DFT results

We ran MS0 on Ni10Sn3 (space group P63/m) (remark: doubtful: it includes the strain energy of another functional's geometry) and found that its formation energy is -0.10 eV/atom.

We ran DFT-r2SCAN on Si substituting for N in rhombohedral P4N3Cl11 (space group R3, No. 146) (1 out of 6) and found that its lattice constant c is 15.21 Å, its mean distance from the doped site to its 2 nearest neighbours is 2.274 Å and its change in volume per atom is 6.791 %.